First-principles data

Task: estimate the r²SCAN+U result for Cu2Ti2SnO8 (C2/m) (remark: without LO-TO splitting).
Answer: highest-frequency Γ mode without LO–TO splitting 694 1/cm

Q: What does r²SCAN+rVV10 give for Pb4AsP3 (#147)?
A: The magnetic moment is 0.0 μ_B/atom.